compound  space group  case  functional  remark  highest Γ-point phonon frequency [1/cm]
IrAu3  Pm-3m  -  PET-OMat-S (machine-learned potential)  without LO-TO splitting  155
Pd$_{4}$Ag$_{2}$Au$_{3}$  No. 71  -  PET-MAD-S 1.6 (machine-learned potential)  without LO-TO splitting  166
HfZrPtSe$_{6}$  No. 8  -  rVV10  without LO-TO splitting  252
C6H13ClN2  Cmc21  at 2 GPa  r²SCAN+D3(BJ)  without LO-TO splitting  3194